{"compound": "tetragonal RuCuGa2", "space_group": "P4/mmm, No. 123", "method": "PBEsol", "elastic stiffness constant C44 [GPa]": 89.81, "direction-averaged ω_p [eV]": 6.087, "ħω_p,ab [eV]": 6.459, "bare c-axis plasma frequency ω_p,c [eV]": 5.262, "bulk resistivity × MFP, directional mean [10⁻¹⁶ Ω m²]": 9.151, "bulk resistivity × MFP, basal plane [10⁻¹⁶ Ω m²]": 8.163}
{"compound": "TiTeSe", "space_group": "Cm", "method": "r2SCAN+D3(BJ)", "enthalpy of formation [eV/atom]": -1.06}